1. Si(111), with one F on each top Si atom, etch step (*Si)2SiF2 + HF(g) → (*Si)SiF3 + *SiH (HF breaking the Si-Si back bond; once the site has reacted with 1 F2), 1.15 nm² cell: r2SCAN+rVV10 (remark: an adsorbed atom starts beneath the surface; other bonds change too) zero-point correction to the reaction energy (from the separated reactants to the product) 0.04 eV
2. MgSiO₃ in the amorphous state, reaction Si-O + H2O → Si-OH + H-O of one molecule with one Si-O bond, one scissile bond (1.55 Å, chosen for a low TS), attacked Si center bound to 4 O, leaving-group O to 1 Si and 1 Mg at 151° to the scissile bond: r2SCAN+rVV10 (remark: a learned potential made the glass; other bonds change too; the attacked bond doesn't fully break) zero-point correction to the reaction energy (from the free gas and the empty glass) 0.14 eV
3. otherwise H-covered 4H-SiC(11-20), reaction SiCl2(g) → SiCl2* (addition to dangling bonds; the Si atom bridges the two sites) at two bonded surface atoms (bare Si and bare C), 1.07 nm² cell: r2SCAN+rVV10 zero-point correction to the reaction energy (from the separated reactants to the product) 0.09 eV
4. hydroxylated bixbyite In2O3(111), with 3.4 bridging OH per nm², etch step HCl(g) → Cl (on 1 In) + H (on 1 O) (HCl splitting its H-Cl bond, starting over In and O), in-plane cell area of 1.78 nm²: r2SCAN+rVV10 zero-point correction to the reaction energy (from the separated reactants to the product) 0.15 eV
5. amorphous BN with sp² bonding, reaction B-N + HF → B-F + H-N of one molecule with one B-N bond, one typical bond, r = 1.42 Å, θ(B–N–B) = 102°/115° to it, nearest neighbors of attacked B: 3 N, of leaving N: 3 B: r2SCAN+rVV10 (remark: the glass is a bond-switching model; the molecule splits at another bond first; the attacked bond doesn't fully break) zero-point correction to the reaction energy (from the free gas and the empty glass) 0.15 eV
6. Ge monolayer on Si(001)-(2×1), bare except at the reaction site, reaction GeH2* → GeH* + H* (decomposition of an adsorbed fragment; the group's H moves to a surface Ge atom that is two bonds from its site) bridging the two atoms of one dimer (Ge and Ge), surface supercell of 2.36 nm²: r2SCAN+rVV10 (remark: a state with two lone dangling bonds may have a lower, spin-polarized form) zero-point correction to the reaction energy -0.01 eV
7. Ru (101̄0) surface, no adsorbates, etch step HCl(g) → Cl (on 2 Ru) + H (on 3 Ru) (HCl breaking its H-Cl bond), cell area 0.92 nm²: r2SCAN+rVV10 (remark: its electronic state is in doubt; r2SCAN+rVV10's magnetism here may be an artefact) zero-point correction to the reaction energy (from the separated reactants to the product) 0.00 eV
8. clean (100) surface of TiN, etch step HF(g) → F (on 1 Ti) + H (on 1 N) (HF splitting its H-F bond, starting over Ti and N), cell area 1.16 nm²: r2SCAN+rVV10 zero-point correction to the reaction energy (from the separated reactants to the product) 0.07 eV
9. Ir(111) with 1.0 Br per nm² on its terrace, etch step *Ir + *Br → IrBr(g) (the Ir is an adatom, and takes Br from the terrace), 1.02 nm² cell: r2SCAN+rVV10 (remark: the open-shell product is less sure) zero-point correction to the reaction energy (to the separated products) -0.02 eV
10. NH₂/NH-terminated β-Si₃N₄(0001) (6.0 and 6.0 nm⁻², respectively), reaction N-SiH2I* + H → N-SiH2* + HI (ligand's removal by a hydrogen atom; following N-H* + SiH2I2 → N-SiH2I* + HI; the grafted Si is bonded to one NH of the surface), simulation cell of area 1.50 nm²: r2SCAN+rVV10 zero-point correction to the reaction energy (from the separated reactants to the separated products) 0.07 eV
11. otherwise H-covered Si(001)-2×1, with one P atom in the nearest like top site that isn't bonded to the site, reaction Cl* + H* → HCl(g) (recombinative desorption) at the two atoms of one dimer (Si-Cl and Si-H), no H on P, 2.36 nm² cell: r2SCAN+rVV10 (remark: a bare dimer is flat rather than buckled in some state) zero-point correction to the reaction energy (to the separated products) -0.08 eV
12. OH-terminated amorphous SiO₂ (4.1 OH nm⁻²), etch step (*O)2SiF2 + NH3(g) → (*O)SiF2(NH2) + *OH (NH3 breaking the Si-O back bond; once the site has reacted with 1 HF), 1.45 nm² slab cell, reaction at the Si with starting bonds of 1.57 and 1.58 Å to F and 1.59 and 1.61 Å to O, of which the 1.59 Å one is cleaved: r2SCAN+rVV10 (remark: one patch of a glass that a learned potential made; one site of one small amorphous model; other bonds change too; the surface is metastable, as it has a lower form) zero-point correction to the reaction energy (from the separated reactants to the product) 0.08 eV
13. bare AlN(10-10), etch step *AlCl + HCl(g) → *AlCl-Cl + H (on 1 N) (HCl splitting its H-Cl bond; once the site has reacted with 1 HCl), 0.93 nm² cell: r2SCAN+rVV10 (remark: other bonds change too; the product isn't quite the equation's) zero-point correction to the reaction energy (from the separated reactants to the product) 0.14 eV
14. GaSb(110) surface without adsorbates, reaction Al (adatom) + Ga (top layer) → Al (top layer) + Ga (adatom) (an adatom's exchange into the top layer), surface supercell of 1.58 nm²: r2SCAN+rVV10 zero-point correction to the reaction energy 0.00 eV
15. α-AlF₃(011̄2) at its sixfold-coordinated site, ligand transfer F* + BCl3 → Cl* + BFCl2, which hands Cl to a top Al atom (originally bonded to 6 F; already with 2 Cl in place of as many F), cell area 1.92 nm²: r2SCAN+rVV10 (remark: the product has a lower form) zero-point correction to the reaction energy (from the separated reactants to the separated products) -0.01 eV
16. CuCl2(001), ligand transfer Cl* + H(Me2amd) → Me2amd* + HCl (Me2amd = N,N'-dimethylacetamidinate), which hands Me2amd to a top Cu atom (originally bonded to 4 Cl), 1.67 nm² cell: r2SCAN+rVV10 (remark: a lower magnetic state may exist; a surface atom is also pulled from its site; its electronic state is in doubt; the product has a lower form) zero-point correction to the reaction energy (from the separated reactants to the separated products) -0.18 eV
17. otherwise H-terminated Ge(111), reaction Cl* + H* → HCl(g) (recombinative desorption) at two neighbouring top atoms (Ge-Cl and Ge-H), surface supercell of 1.25 nm²: r2SCAN+rVV10 zero-point correction to the reaction energy (to the separated products) -0.06 eV
18. RuAl(110) bearing 6.0 Cl per nm² on the terrace, etch step *AlCl + *Cl → AlCl2(g) (the Al is an adatom, and takes Cl from the terrace), cell area 1.00 nm²: r2SCAN+rVV10 (remark: its electronic state is in doubt; r2SCAN+rVV10's magnetism here may be an artefact; the open-shell product is less sure) zero-point correction to the reaction energy (to the separated products) -0.06 eV
19. hydroxylated monoclinic HfO2(001), with 7.6 bridging OH per nm², reaction O-H* + O-MoO2Cl* → (O)2MoO2* + HCl (later ligand exchange; following O-H* + MoO2Cl2 → O-MoO2Cl* + HCl; the grafted Mo is bonded to two O and one OH of the surface), 1.06 nm² cell: r2SCAN+rVV10 zero-point correction to the reaction energy (to the separated products) -0.15 eV
20. amorphous Ta2O5, reaction Ta-O + HF → Ta-F + H-O of one molecule with one Ta-O bond, at one 1.84 Å bond picked as typical, with the attacked Ta bonded to 6 O, and the leaving O to 2 Ta at an angle of 145° to the bond: r2SCAN+rVV10 (remark: a learned potential made the glass; other bonds change too; the attacked bond doesn't fully break) zero-point correction to the reaction energy (from the free gas and the empty glass) 0.14 eV
21. NiAl(110) bearing 6.5 Cl per nm² on the terrace, etch step *AlCl + *Cl → AlCl2(g) (the Al is an adatom, and takes Cl from the terrace), cell area 0.92 nm²: r2SCAN+rVV10 (remark: the open-shell product is less sure) zero-point correction to the reaction energy (to the separated products) -0.04 eV
22. hydrogen-covered germanium (001) 2×1 surface, reaction C (second layer) + Ge (top layer) → C (top layer) + Ge (second layer) (direct exchange between the top two layers; the two bonded atoms swap places directly, with no adatom or vacancy to help), surface supercell of 2.56 nm²: r2SCAN+rVV10 zero-point correction to the reaction energy 0.10 eV
23. Rh(111) with 6.0 Cl/nm² on the terrace, etch step *RhCl2 + *Cl → RhCl3(g) (the Rh is an adatom, and takes Cl from the terrace), cell area 0.99 nm²: r2SCAN+rVV10 (remark: another form of the site takes a further ligand with no barrier; r2SCAN+rVV10's magnetism here may be an artefact; the open-shell product is less sure) zero-point correction to the reaction energy (to the separated products) -0.03 eV
24. bare anatase TiO2(001), etch step HBr(g) → Br (on 1 Ti) + H (on 1 O) (HBr splitting its H-Br bond, starting over Ti and O), 1.28 nm² cell: r2SCAN+rVV10 zero-point correction to the reaction energy (from the separated reactants to the product) 0.13 eV